Formula & Symmetry & Theory & Remark & Result & experiment \\
\hline
La$_{3}$NbO$_{7}$ & Cmcm, no. 63 & GW (G0W0 from r2SCAN) & - & computed bandgap energy 4.86 eV & La3NbO7 (phase not stated): band gap 3.9 eV (powder) \\
Zr$_{2}$Rh & Pnma, no. 62 & DFT (r2SCAN) & - & n(Zr 4d) per atom summed over filled states 3.0; E$_{F}$-referenced center of mass of the occupied Zr 4d partial DOS -2.10 eV; n(Rh 4d) per atom summed over filled states 8.2; E$_{F}$-referenced center of mass of the occupied Rh 4d partial DOS -3.22 eV & - \\
LaRuZn$_{3}$ & P2$_{1}$/m, no. 11 & DFT (r2SCAN) & - & Ru quadrupolar coupling constant C$_{Q}$ (absolute value) 111 MHz; max. NQR freq. (Ru) 31.8 MHz & - \\
AlGeS & R-3m & r2SCAN+rVV10 & - & elastic shear modulus 26.0 GPa; Young modulus 64.6 GPa; lateral contraction ratio ν 0.24; ρ$_{calc}$ 3.29 g/cm³; bulk modulus 35.5 GPa; universal anisotropy index A^U 2.1 & - \\
Dy$_{2}$ZrS$_{5}$ & Pnma, no. 62 & DFT (r2SCAN) & 4f levels left out & formation energy relative to the convex hull 0.0 meV per atom; ρ$_{calc}$ 5.90 g/cm³ & - \\
Rb$_{4}$La$_{3}$PuSe$_{8}$ & R$\bar{3}$m, no. 166 & hybrid DFT (HSE06) & - & computed bandgap energy 2.48 eV & - \\
LiAg$_{5}$Cl$_{8}$ & I$\bar{4}$, no. 82 & DFT (r2SCAN) & - & 450 nm reflectance 5 %; 550 nm reflectance 7 %; 633 nm reflectance 5 %; 650 nm reflectance 5 % & - \\
Ba2Zn4AlSi3 & P-4m2 & DFT (r2SCAN) & - & Al quadrupolar coupling constant C$_{Q}$ (absolute value) 13.2 MHz; max. NQR freq. (Al) 3.96 MHz & - \\
MgB$_{2}$O$_{4}$ & C2/c, no. 15 & r2SCAN shifted to the HSE06 gap & - & direct absorption edge (α = 1 μm⁻¹) 9.05 eV; computed onset–gap separation (E$_{onset}$ − E$_{gap}$) 0.31 eV; direct absorption edge (α = 10 μm⁻¹) 9.84 eV; coefficient of direct absorption for 589 nm light 0.00 per μm; maximum theoretical PV efficiency for a 0.5-micrometer-thick absorber (direct absorption only) 0.0 % & - \\
Mg5Nb3N8 & R-3m & DFT (r2SCAN) & - & compression modulus 206 GPa & - \\
Mg$_{2}$FeRh$_{4}$Sn & P4/mmm, no. 123 & DFT (r2SCAN) & - & density of states at the Fermi level with spin-orbit coupling 0.21 per eV per atom & - \\
IrPTe & Pca2$_{1}$, no. 29 & DFT (r2SCAN) & - & electron DOS mass m$_{de}$ 0.65 m_0; N$_{c}$ at room temperature 1.3e+19 cm^-3; energy difference between the first and second conduction bands 0.67 eV; m$_{h}$* 0.54 m_0; valence-band density-of-states effective mass 1.3 m_0; valence band effective density of states N$_{v}$ at room temperature 3.8e+19 cm^-3 & - \\